Simulation summary

Within MACE-MPA-0+D3(BJ) (machine-learned potential), ordered In0.5Al0.5Te (space group P-6m2, no. 187) is found to have an elastic tensor component C44 of 9.12 GPa, a highest phonon frequency at q = 0 for the cell used in the calculation of 373.3 cm⁻¹ and a Poisson's ratio (Voigt–Reuss–Hill average) of 0.279.
Within SevenNet-0+D3(BJ) (machine-learned potential), Ca4AsSbO (space group I4mm, no. 107) is found to have an elastic tensor component C44 of 19.06 GPa, a Poisson's ratio (Voigt–Reuss–Hill average) of 0.306, a speed of sound (longitudinal, polycrystalline) of 4.697 km s⁻¹, a polycrystalline shear wave velocity of 2.485 km s⁻¹ and an elastic Debye temperature θD of 288.5 K.
Within GFN1-xTB (tight binding), In5GaP6 (space group P3m1, no. 156) is found to have an elastic tensor component C44 of 24.27 GPa, a Poisson's ratio (Voigt–Reuss–Hill average) of 0.327 and a HV (empirical estimate) of 4.089 GPa.
ScZrRu3Ni3 (space group P-4m2, no. 115) was studied in MACE-MPA-0 (machine-learned potential), where its elastic tensor component C44 equals 95.37 GPa and its Poisson's ratio (Voigt–Reuss–Hill average) equals 0.323.
Within MACE-MPA-0 (machine-learned potential), YScInAlO6 (space group R3) is found to have an elastic tensor component C44 of 72.07 GPa, a highest phonon frequency at q = 0 for the cell used in the calculation of 608.0 cm⁻¹, a mixing energy relative to Sc2InAlO6 and Y2InAlO6 in the R3 structure of 19.72 meV atom⁻¹, a Poisson's ratio (Voigt–Reuss–Hill average) of 0.312, a speed of sound (longitudinal, polycrystalline) of 7.211 km s⁻¹ and a polycrystalline shear wave velocity of 3.770 km s⁻¹.
Within PET-OMat-S (machine-learned potential), BaCuZnAs2 (space group I-4m2) is found to have an elastic tensor component C44 of 21.64 GPa and a Poisson's ratio (Voigt–Reuss–Hill average) of 0.324.
Within PET-MAD-S 1.6 (machine-learned potential), Zr3Ge3N8 (space group R-3m) is found to have an elastic tensor component C44 of 73.69 GPa.
Li4AgCl5 (space group I4/mmm, no. 139) was studied in PET-MAD-S 1.6 (machine-learned potential), where its elastic tensor component C44 equals 17.01 GPa, its Poisson's ratio (Voigt–Reuss–Hill average) equals 0.302, its speed of sound (longitudinal, polycrystalline) equals 4.603 km s⁻¹, its polycrystalline shear wave velocity equals 2.451 km s⁻¹ and its elastic Debye temperature θD equals 309.5 K.
Within SevenNet-l3i5 (machine-learned potential), ThMn2Ge2 (space group I4/mmm) is found to have an elastic tensor component C44 of 44.85 GPa and a Poisson's ratio (Voigt–Reuss–Hill average) of 0.319.
Pb2CGe (space group R3m, no. 160) was studied in PET-MAD-S 1.6 (machine-learned potential), where its elastic tensor component C44 equals 21.89 GPa.
In2GaSb3 (space group P3m1, no. 156) was studied in PET-OMAD-S (machine-learned potential), where its elastic tensor component C44 equals 19.98 GPa.
ZrCuSn2 (space group P4/nmm, no. 129) was studied in PET-OMat-S (machine-learned potential), where its elastic tensor component C44 equals 40.85 GPa, its Poisson's ratio (Voigt–Reuss–Hill average) equals 0.300, its speed of sound (longitudinal, polycrystalline) equals 4.301 km s⁻¹, its polycrystalline shear wave velocity equals 2.298 km s⁻¹ and its elastic Debye temperature θD equals 279.8 K.
ordered In0.8Al0.2P (space group R3m, no. 160) was studied in PET-OMat-S (machine-learned potential), where its elastic tensor component C44 equals 29.51 GPa, its Poisson's ratio (Voigt–Reuss–Hill average) equals 0.272 and its HV (empirical estimate) equals 5.049 GPa.
TiWN (space group P3m1, no. 156) was studied in PET-MAD-S 1.6 (machine-learned potential), where its elastic tensor component C44 equals 66.16 GPa, its Poisson's ratio (Voigt–Reuss–Hill average) equals 0.351, its speed of sound (longitudinal, polycrystalline) equals 5.868 km s⁻¹, its polycrystalline shear wave velocity equals 2.813 km s⁻¹ and its elastic Debye temperature θD equals 411.3 K.
Hg3Zn3STe5 (space group P3m1, no. 156) was studied in SevenNet-l3i5+D3(BJ) (machine-learned potential), where its elastic tensor component C44 equals 11.23 GPa and its Poisson's ratio (Voigt–Reuss–Hill average) equals 0.372.
chalcopyrite MgSiAs2 (space group I-42d) was studied in PBEsol, where its elastic tensor component C44 equals 41.13 GPa, its Poisson's ratio (Voigt–Reuss–Hill average) equals 0.310, its speed of sound (longitudinal, polycrystalline) equals 5.223 km s⁻¹, its polycrystalline shear wave velocity equals 2.739 km s⁻¹ and its elastic Debye temperature θD equals 319.3 K.
Within PBEsol, ordered Hg0.5Zn0.5Se (space group P3m1, no. 156) (remark: doubtful) is found to have an elastic tensor component C44 of 16.69 GPa, a Poisson's ratio (Voigt–Reuss–Hill average) of 0.352, a speed of sound (longitudinal, polycrystalline) of 3.409 km s⁻¹, a polycrystalline shear wave velocity of 1.627 km s⁻¹ and an elastic Debye temperature θD of 184.9 K.
Within MACE-MPA-0 (machine-learned potential), Mg2Co (space group P6222, no. 180) is found to have an elastic tensor component C44 of 16.52 GPa and a highest phonon frequency at q = 0 for the cell used in the calculation of 282.3 cm⁻¹.
Within PET-OMat-S (machine-learned potential), Ga5AlN6 (space group R3, no. 146) is found to have an elastic tensor component C44 of 100.8 GPa, a Poisson's ratio (Voigt–Reuss–Hill average) of 0.226 and a HV (empirical estimate) of 17.34 GPa.
ordered Mg0.5Zn0.5O (space group P-4m2, no. 115) was studied in MACE-MPA-0 (machine-learned potential), where its elastic tensor component C44 equals 70.34 GPa, its Poisson's ratio (Voigt–Reuss–Hill average) equals 0.337, its speed of sound (longitudinal, polycrystalline) equals 6.576 km s⁻¹, its polycrystalline shear wave velocity equals 3.258 km s⁻¹ and its elastic Debye temperature θD equals 472.2 K.
MnFeGe4 (space group I422, no. 97) was studied in MACE-MPA-0 (machine-learned potential), where its elastic tensor component C44 equals 30.59 GPa.
NaNbSeS (space group P-6m2, no. 187) was studied in PET-MAD-S 1.6 (machine-learned potential), where its elastic tensor component C44 equals 39.26 GPa, its Poisson's ratio (Voigt–Reuss–Hill average) equals 0.236, its speed of sound (longitudinal, polycrystalline) equals 5.180 km s⁻¹, its polycrystalline shear wave velocity equals 3.044 km s⁻¹ and its elastic Debye temperature θD equals 375.8 K.
Within PET-OMat-S (machine-learned potential), ordered W0.5Mo0.5N (space group P3m1, no. 156) is found to have an elastic tensor component C44 of 43.37 GPa.
ordered Al0.5InGa0.5O3 (space group R3, no. 146) was studied in MACE-MPA-0+D3(BJ) (machine-learned potential), where its elastic tensor component C44 equals 77.77 GPa, its highest phonon frequency at q = 0 for the cell used in the calculation equals 648.6 cm⁻¹, its mixing energy relative to In3GaO6 and Al3GaO6 in the R3 structure equals 23.11 meV atom⁻¹, its Poisson's ratio (Voigt–Reuss–Hill average) equals 0.291, its speed of sound (longitudinal, polycrystalline) equals 6.638 km s⁻¹ and its polycrystalline shear wave velocity equals 3.603 km s⁻¹.